Calculated properties

crystal, symmetry, functional, bulk elastic modulus [GPa]
LaSc₂Au₃, P4/mmm, r2SCAN, 98